First-principles data

DFT (PBEsol) run on Fr2CuAgO4 (space group Amm2, #38) finished: ΔE_f = -0.83 eV/atom
DFT (r2SCAN) run on KIrSe2 (space group P-3m1, #164) finished: harmonic average of the effective mass of holes over crystal directions = 0.950 mₑ
DFT (PBEsol) run on PdNi8 (space group I4/mmm, #139) finished: bulk modulus = 224 GPa
DFT (PBEsol) run on NbNi6Al (space group P-6m2, #187) (remark: doubtful) finished: 300 K lattice-scattering resistivity in the basal plane = 55.08 uOhm cm, phonon-limited resistivity along the c axis at 300 K = 29.47 uOhm cm, electron-phonon coupling parameter = 0.151, electron MFP at 300 K = 12.64 nm
WC run on KScSe2 (space group R-3m) finished: cell volume per atom = 25.5 Å3/atom
DFT (PBEsol) run on Ti3V (space group Cmcm, #63) (remark: doubtful) finished: electron-phonon coupling parameter = 0.971, electron MFP at 300 K = 1.135 nm
DFT (LDA) run on hexagonal Sb2Te (space group P-3m1), -1.6% uniaxial strain along [1-100] finished: cell volume per atom = 30.1 Å3/atom
N12 run on Pb4MgS5 (space group R-3m, #166) finished: theoretical lowest direct band-gap energy E_dir = 0.762 eV
r2SCAN+SOC run on HfIn3 (space group Fmmm, #69) finished: DOS within ~0.4 eV of E_F = 0.332 states/eV per atom
MACE-MPA-0 (machine-learned potential) run on NaB2NbO6 (space group R-3, #148) finished: ΔE_f = -2.59 eV/atom
DFT (r2SCAN) run on SrPt3P (space group I4mm, #107), fixed CaPt3P cell finished: product of resistivity and electron mean free path along the c direction = 7.959 10⁻¹⁶ Ω m²
r2SCAN+D3(BJ) run on Hf2ZrS4Se2 (space group P3m1, #156) finished: ΔE_f = -1.78 eV/atom
DFT (r2SCAN) run on CsPbTlCl6 (space group P312), +1% biaxial strain in the (11-20) plane (remark: without LO-TO splitting) finished: maximum zone-center phonon frequency (no LO-TO splitting) = 239 cm-1
BEEF-vdW run on MgBi2O6 (space group P42/mnm), +1% biaxial strain in the (001) plane (remark: without LO-TO splitting) finished: maximum zone-center phonon frequency (no LO-TO splitting) = 591 cm-1
DFT (r2SCAN) run on MgLaMn2Al (space group F222, #22) (remark: doubtful: it relaxed to a cell whose proportions differ from the given one's by over 8%) finished: magnetization M = 1.42 μB/atom
DFT (PBEsol) run on Cs2AsF5 (space group I4mm, #107) finished: theoretical lowest direct band-gap energy E_dir = 4.745 eV
PET-MAD-S 1.6 (machine-learned potential) run on ordered Mg0.25Cd0.75Te (space group P-43m, #215) finished: energy of mixing ΔE_mix (reference states: CdTe and MgTe, both in space group F-43m) = -4.780 meV per atom
DFT (LDA) run on Hf2RhPt3 (space group P4mm) finished: theoretical E_gap = 0.00 eV
rVV10 run on AuSbS2 (space group Pnma, #62) finished: harmonic average of the effective mass of holes over crystal directions = 0.950 mₑ
hybrid DFT (HSE06) run on In3SbSe2 (space group I4/mmm, #139), uniaxially strained by +1.6% along [110] finished: cell volume per atom = 26.3 Å3/atom
r2SCAN+SOC run on Au4In7Pd (space group P-43m, #215) finished: cell volume per atom = 22.7 Å3/atom
r2SCAN+SOC run on Ti3IrRhIn3 (space group P-6, #174) (remark: doubtful: the average over energy may be far from the value at the Fermi level itself, and can even change the other way) finished: DOS within ~0.2 eV of E_F = 0.394 states/eV per atom
DFT (r2SCAN) run on KAgCl2 (space group P-4m2, #115) (remark: doubtful) finished: cell volume per atom = 26.6 Å3/atom
DFT (r2SCAN) run on YLaPdCu (space group F-43m, #216) finished: cell volume per atom = 22.9 Å3/atom